First-principles data

According to r2SCAN+rVV10, tetrakis(ethylmethylamido)hafnium adsorbed on TiN(111) + 1 ML O (next-layer N sites) + 1/3 ML H (on O) (1.62 nm² supercell) has a change in the surface-normal dipole moment per cell on adsorption, positive if its positive end is on the vacuum side of 0.16 e Å, an adsorption-induced change in work function, ΔW of -0.18 eV and a ΔE_ZPE of adsorption of 0.06 eV. At the r2SCAN+rVV10 level, RuO4 adsorbed on clean Ru(10-10) (0.92 nm² supercell) (remark: a bond of the adsorbed molecule is much longer than in the gas; r2SCAN+rVV10's magnetism here may be an artefact) shows a change in the surface-normal dipole moment per cell on adsorption, positive if its positive end is on the vacuum side of -0.31 e Å, an adsorption-induced change in work function, ΔW of 0.59 eV, a ΔE_ZPE of adsorption of -0.03 eV and a harmonic adsorption entropy at 250 °C and 1 bar of -188 J/(mol K). According to r2SCAN+rVV10, H2 adsorbed on amorphous SiO2 carrying chemisorbed O-Co(CO)2* (from CoCp(CO)2 + O-H*, CpH eliminated), 4.1 OH per nm² (1.45 nm² supercell) (remark: one patch of a glass that a learned potential made; the precursor's own reaction is doubtful; the slab has a lower form) has a change in the surface-normal dipole moment per cell on adsorption, positive if its positive end is on the vacuum side of -0.12 e Å, a ΔE_ZPE of adsorption of 0.04 eV and a harmonic adsorption entropy at 250 °C and 1 bar of -54 J/(mol K). According to r2SCAN+rVV10, bis(cyclopentadienyl)ruthenium adsorbed on pristine amorphous HfO2 (1.19 nm² supercell) (remark: one patch of a glass that a learned potential made) has a change in the surface-normal dipole moment per cell on adsorption, positive if its positive end is on the vacuum side of 0.62 e Å, a ΔE_ZPE of adsorption of 0.03 eV and a harmonic adsorption entropy at 250 °C and 1 bar of -167 J/(mol K). According to r2SCAN+rVV10, methoxo(methyl)bis(methylcyclopentadienyl)hafnium adsorbed on Si(100)-(2×1), with one OH and one H on each dimer, and every OH on the same side of the row (1.18 nm² cell) has a change in the surface-normal dipole moment per cell on adsorption, positive if its positive end is on the vacuum side of 0.44 e Å, a ΔE_ZPE of adsorption of 0.07 eV and a harmonic adsorption entropy at 250 °C and 1 bar of -236 J/(mol K). According to r2SCAN+rVV10, H2 adsorbed on amorphous Al2O3 with 7.2 OH per nm², carrying the product of O-H* + CoCp(CO)2 → O-Co(CO)2* + CpH (1.11 nm² cell) (remark: one patch of a glass that a learned potential made; the slab has a lower form) has a change in the surface-normal dipole moment per cell on adsorption, positive if its positive end is on the vacuum side of -0.01 e Å, a ΔE_ZPE of adsorption of 0.08 eV and a harmonic adsorption entropy at 250 °C and 1 bar of -85 J/(mol K). According to r2SCAN+rVV10, H2O adsorbed on a full inhibitor layer of octylphosphonic acid (bound by OctPO3H2 → PC8H18O3* + ½ H2; 5.4 per nm²) on clean W(110) (1.48 nm² supercell) has a change in the surface-normal dipole moment per cell on adsorption, positive if its positive end is on the vacuum side of -0.02 e Å, an adsorption-induced change in work function, ΔW of 0.02 eV, a ΔE_ZPE of adsorption of 0.12 eV and a harmonic adsorption entropy at 250 °C and 1 bar of -176 J/(mol K).